Simulation summary

crystal, symmetry, theory, minimum first-shell coordination distance d_min of Li [Å], largest Li–ligand distance in the first coordination shell [Å]
ordered LiTa0.5Nb0.5O3, C2, DFT (r2SCAN), 2.049, 2.090
Li2TeO3, C2/c, PBE+D3(BJ), 1.924, 1.986